DFT results

Q: What does HSE give for NdSmAl2O6 (space group No. 155) (remark: 4f levels left out)?
A: The theoretical least direct gap is 6.01 eV.